{"formula": "Si", "sg": "Fd-3m, #227", "case": "Pt_Si at the 90° Shockley partial, Burgers vector 1/6⟨112⟩, line along ⟨110⟩, glide plane (111), core structure: glide set, with the single-period reconstruction, one defect per 15.4 Å of line", "xc": "HSE06 on r2SCAN geometries", "remark": "not checked against measurements", "thermodynamically stable defect charge state at the core, midgap Fermi level [e]": 0.00, "thermodynamically stable defect charge state in bulk, midgap Fermi level [e]": 0.00, "(0/-1) transition level above the bulk valence band maximum for the defect at the dislocation core [eV]": 0.88, "(+2/+1) transition level above the bulk valence band maximum for the defect in bulk material [eV]": 0.07, "(+1/0) transition level above the bulk valence band maximum for the defect in bulk material [eV]": 0.35, "(0/-1) transition level above the bulk valence band maximum for the defect in bulk material [eV]": 0.88}
{"formula": "SiC", "sg": "F-43m, #216", "case": "substitutional Sc on the Si site at the Si core of a Lomer dislocation, Burgers vector 1/2⟨110⟩, line along ⟨110⟩, glide plane (001), core structure: 5/7 ring, one defect per 12.3 Å of line", "xc": "HSE06 on r2SCAN geometries", "remark": "not checked against measurements; the crystal between the cell's cores is strongly sheared", "thermodynamically stable defect charge state at the core, midgap Fermi level [e]": -1, "thermodynamically stable defect charge state in bulk, midgap Fermi level [e]": -1, "(0/-1) transition level above the bulk valence band maximum for the defect at the dislocation core [eV]": 0.42, "(0/-1) transition level above the bulk valence band maximum for the defect in bulk material [eV]": 0.57}